Q: What does rev-vdW-DF2 give for Hf(HCl)NCl₃ on Hf/N-terminated HfN(100) (remark: the program warned about an electronic state)?
A: The Hf–N bond length in the adsorbate is 1.89 Å.